Q: What does r2SCAN give for an In atom (neighbours O at 2.12, 2.13, 2.14, 2.15, 2.27 and 2.32 Å; nearest metal Ga at 3.18 Å; 4.86 Å from the defect) at an O vacancy (charge +1; the missing O was bonded to 2 In and 1 Zn; nearest metals Zn at 1.9 Å, In at 2.0 Å, In at 2.0 Å, Ga at 3.3 Å and Zn at 3.6 Å) in a-InGaZnO4 (cooling rate 3 K/ps) (remark: a learned potential made the glass; this form is never the stable one in HSE06)?
A: The net s spin on the atom (in its PAW sphere) is 0.005 electrons, the net p spin on the atom (in its PAW sphere) is 0.003 electrons and the net d spin on the atom (in its PAW sphere) is 0.002 electrons.